Calculations on SiCl2I* dissociation into SiClI* + Cl* on ScSi(010) (Sc/Si termination, c < a < b setting) with harmonic transition-state theory on rev-vdW-DF2 (remark: this method missed its lab check on barriers) yield a decadic logarithm of the forward rate coefficient in s⁻¹ at 200 °C of 11.5, a decadic logarithm of the forward rate coefficient in s⁻¹ at 300 °C of 11.7, a decadic logarithm of the forward rate coefficient in s⁻¹ at 400 °C of 11.9 and a log10 of the reverse reaction rate per site in s⁻¹ at unit coverages and 300 °C of 3.9. Calculations on the reaction Ni(EtCp)* + H* → Ni* + EtCpH* on Al-terminated NiAl(100) (EtCpH: 1-ethylcyclopentadiene) with harmonic transition-state theory on optB88-vdW//rev-vdW-DF2 (remark: the same calculation in rev-vdW-DF2 missed its lab check on barriers; the saddle is only one stage's, and another may be higher; DFT didn't follow the whole path; the saddle is mainly another motion than the bond's breaking) yield a lg(kf/s⁻¹) at 200 °C, site-normalised, unit coverages of -7.7, a lg(kf/s⁻¹) at 300 °C, site-normalised, unit coverages of -4.4, a lg(kf/s⁻¹) at 400 °C, site-normalised, unit coverages of -2.2 and a log10 of the reverse reaction rate per site in s⁻¹ at unit coverages and 300 °C of -1.8. With harmonic transition-state theory on rev-vdW-DF2, we obtain for the surface reaction Ru(C2H5)Cl3(ads) + H(ads) → RuCl3(ads) + C2H6(ads) on Al/Ru-terminated RuAl(110) (remark: this method missed its lab check on barriers; the saddle is only one stage's, and another may be higher; DFT didn't follow the whole path) a lg(kf/s⁻¹) at 200 °C, site-normalised, unit coverages of 3.9, a lg(kf/s⁻¹) at 300 °C, site-normalised, unit coverages of 5.6, a lg(kf/s⁻¹) at 400 °C, site-normalised, unit coverages of 6.8 and a log10 of the reverse reaction rate per site in s⁻¹ at unit coverages and 300 °C of 9.6. With harmonic transition-state theory on optB88-vdW//rev-vdW-DF2, we obtain for the decomposition of surface-bound RhCl(PF3)2 to surface-bound Rh(PF3)2 and Cl on Rh(111) with 7.6 coadsorbed CO per nm² (slab cell with a surface area of 1.57 nm²) (remark: the same calculation in rev-vdW-DF2 missed its lab check on clean surfaces' barriers; may be too fast, as any rise to the separated fragments isn't counted) a decadic logarithm of the forward rate coefficient in s⁻¹ at 200 °C of 10.4, a decadic logarithm of the forward rate coefficient in s⁻¹ at 300 °C of 10.8, a decadic logarithm of the forward rate coefficient in s⁻¹ at 400 °C of 11.1 and a log10(sr) at 300 °C, with sr the reactive sticking coefficient without blocking by the layer of 0.0. Calculations on the surface reaction AlHCl2* → AlHCl* + Cl* over η2-CuAl(001) (Al/Cu termination, b < c < a setting) with harmonic transition-state theory on r²SCAN+rVV10//rev-vdW-DF2 (remark: the same calculation in rev-vdW-DF2 missed its lab check on barriers) yield a decadic logarithm of the forward rate coefficient in s⁻¹ at 200 °C of 7.3, a decadic logarithm of the forward rate coefficient in s⁻¹ at 300 °C of 8.3, a decadic logarithm of the forward rate coefficient in s⁻¹ at 400 °C of 9.0, a log10 of the reverse reaction rate per site in s⁻¹ at unit coverages and 300 °C of 8.9 and a log10 of the reaction probability per gas-surface collision at 300 °C of 0.0. With harmonic transition-state theory on rev-vdW-DF2, we obtain for the reaction CNH* → CN* + H* on Si-terminated IrSi(011) (axes b < a < c) precovered with 15.3 Si per nm² (1.57 nm² cell) (remark: this method missed its lab check on clean surfaces' barriers; the surface itself rearranges; an adsorbed state may be short-lived; the barrier may be far too high, as the path may not begin at the reactant's lowest pose; the layer is metastable) a decadic logarithm of the forward rate coefficient in s⁻¹ at 200 °C of 4.4, a decadic logarithm of the forward rate coefficient in s⁻¹ at 300 °C of 6.1 and a decadic logarithm of the forward rate coefficient in s⁻¹ at 400 °C of 7.4. With harmonic transition-state theory on rev-vdW-DF2, we obtain for the reaction Ir(CH2CHCHCH2)(Cp)* → Ir(cyclo[CCHCHCHCH])(CH2CHCHCH2)* + H* on Ir(211) precovered with 5.5 H per nm² (slab cell with a surface area of 1.82 nm²) (remark: this method missed its lab check on clean surfaces' barriers; may be too fast, as any rise to the separated fragments isn't counted) a decadic logarithm of the forward rate coefficient in s⁻¹ at 200 °C of 7.0, a decadic logarithm of the forward rate coefficient in s⁻¹ at 300 °C of 7.8, a decadic logarithm of the forward rate coefficient in s⁻¹ at 400 °C of 8.4 and a log10(sr) at 300 °C, with sr the reactive sticking coefficient without blocking by the layer of 0.0. With harmonic transition-state theory on RPBE//rev-vdW-DF2, we obtain for the reaction Hf(NH3)I4* → Hf(NH2)(HI)I3* on Hf/N-terminated HfN(100) a decadic logarithm of the forward rate coefficient in s⁻¹ at 200 °C of -2.4, a decadic logarithm of the forward rate coefficient in s⁻¹ at 300 °C of 0.1, a decadic logarithm of the forward rate coefficient in s⁻¹ at 400 °C of 1.9 and a log10(k_−1/s⁻¹), reverse step, T = 300 °C of 9.7. With harmonic transition-state theory on optB88-vdW//rev-vdW-DF2, we obtain for the decomposition of SiH3Cl* to SiH2Cl* + H* over Ni/Si-terminated NiSi(111) in the presence of coadsorbed PF3 (2.6 nm⁻²) (slab cell with a surface area of 1.16 nm²) (remark: the same calculation in rev-vdW-DF2 missed its lab check on clean surfaces' barriers; an adsorbed state may be short-lived) a decadic logarithm of the forward rate coefficient in s⁻¹ at 200 °C of 6.7, a decadic logarithm of the forward rate coefficient in s⁻¹ at 300 °C of 7.6 and a decadic logarithm of the forward rate coefficient in s⁻¹ at 400 °C of 8.3. Calculations on the decomposition of AlH(CH3)2* to AlH(CH3)* + CH3* on the (110) face of CoAl terminated by both aluminum and cobalt and carrying 14.3 Al adatoms per square nanometer (slab cell with a surface area of 0.91 nm²) with harmonic transition-state theory on RPBE//rev-vdW-DF2 (remark: it may split as it lands) yield a decadic logarithm of the forward rate coefficient in s⁻¹ at 200 °C of 11.9, a decadic logarithm of the forward rate coefficient in s⁻¹ at 300 °C of 12.1 and a decadic logarithm of the forward rate coefficient in s⁻¹ at 400 °C of 12.2. With harmonic transition-state theory on RPBE//rev-vdW-DF2, we obtain for the reaction Ru(cymene)(tmm)* → Ru(tmm)* + cymene* on Ru(0001) precovered with 1.9 tmm per nm² (1.59 nm² cell, cymene: p-cymene, tmm: trimethylenemethane) (remark: DFT didn't follow the whole path; may be too fast, as any rise to the separated fragments isn't counted; the reactant is unbound in this method, so this means little) a decadic logarithm of the forward rate coefficient in s⁻¹ at 200 °C of -6.7, a decadic logarithm of the forward rate coefficient in s⁻¹ at 300 °C of -3.2 and a decadic logarithm of the forward rate coefficient in s⁻¹ at 400 °C of -0.7. Calculations on H elimination from adsorbed Pt(CH3)2(CO)2 to adsorbed Pt(CH2)(CH3)(CO)2 on Si-terminated PtSi(011) (lattice axes b < a < c) carrying 15.8 preadsorbed Si/nm² (slab cell with a surface area of 1.58 nm²) with harmonic transition-state theory on RPBE//rev-vdW-DF2 (remark: the surface itself rearranges; the search may have missed a lower arrangement of the layer; a lower path, on which other bonds change too, may exist; may be too fast, as any rise to the separated fragments isn't counted) yield a decadic logarithm of the forward rate coefficient in s⁻¹ at 200 °C of -2.4, a decadic logarithm of the forward rate coefficient in s⁻¹ at 300 °C of 0.3, a decadic logarithm of the forward rate coefficient in s⁻¹ at 400 °C of 2.1 and a log10 of the reaction probability per gas-surface collision at 300 °C of -17.9. With harmonic transition-state theory on RPBE//rev-vdW-DF2, we obtain for I loss from NbI5* to give NbI4* and I* on the Si-terminated (10-12) facet of NbSi2 already carrying 13.7 Si adatoms per nm² (slab cell with a surface area of 1.53 nm²) (remark: the surface itself rearranges; the layer has a lower arrangement that the search missed; the barrier may be too high, as the path starts above the reactants' lowest state; no saddle was found on the path; may be too fast, as any rise to the separated fragments isn't counted) a decadic logarithm of the forward rate coefficient in s⁻¹ at 200 °C of 7.8, a decadic logarithm of the forward rate coefficient in s⁻¹ at 300 °C of 9.0 and a decadic logarithm of the forward rate coefficient in s⁻¹ at 400 °C of 9.8. Calculations on the reaction Mo((CH3)3CN)2Cl2* → Mo(CH3C(CH2)(CH3)N)((CH3)3CN)Cl2* + H* on Mo(110) precovered with 9.1 NH per nm² (slab cell with a surface area of 1.75 nm²) with harmonic transition-state theory on r²SCAN+rVV10//rev-vdW-DF2 (remark: the same calculation in rev-vdW-DF2 missed its lab check on clean surfaces' barriers; the layer rearranges into a higher form than its reference, and a lower one may exist; the layer has a lower arrangement that the search missed; may be too fast, as any rise to the separated fragments isn't counted) yield a decadic logarithm of the forward rate coefficient in s⁻¹ at 200 °C of 3.6, a decadic logarithm of the forward rate coefficient in s⁻¹ at 300 °C of 5.2 and a decadic logarithm of the forward rate coefficient in s⁻¹ at 400 °C of 6.4. Calculations on Si3H8* dissociation into SiH3SiHSiH3* and H* on Si-terminated Mo3Si(110) with 17.0 preadsorbed O atoms per nm² (slab cell with a surface area of 1.35 nm²) with harmonic transition-state theory on rev-vdW-DF2 (remark: this method missed its lab check on clean surfaces' barriers; the surface itself rearranges; the layer rearranges into a lower form than its reference; an adsorbed state may be short-lived; it may split as it lands; the layer has a lower arrangement that the search missed; the saddle has no imaginary mode on a rigid slab; counts from the reactant's rearranged layer; the top may be too high, as its layer is in a higher form than the reactant's; the search may have missed a lower arrangement of the layer; may include a further rebuilding of the surface; may be too fast, as any rise to the separated fragments isn't counted) yield a decadic logarithm of the forward rate coefficient in s⁻¹ at 200 °C of -3.4, a decadic logarithm of the forward rate coefficient in s⁻¹ at 300 °C of -0.7 and a decadic logarithm of the forward rate coefficient in s⁻¹ at 400 °C of 1.2. Calculations on the reaction Zr(CH3O)(MeCp)2(CH3)* + H* → Zr(MeCp)2(CH3)* + CH3OH* on Si-terminated ZrSi2(021) (axes c < a < b) with harmonic transition-state theory on optB88-vdW//rev-vdW-DF2 (remark: the same calculation in rev-vdW-DF2 missed its lab check on barriers; only an estimate, as no saddle converged) yield a lg(kf/s⁻¹) at 200 °C, site-normalised, unit coverages of -10.6, a lg(kf/s⁻¹) at 300 °C, site-normalised, unit coverages of -6.5, a lg(kf/s⁻¹) at 400 °C, site-normalised, unit coverages of -3.6 and a log10 of the reverse reaction rate per site in s⁻¹ at unit coverages and 300 °C of 3.7.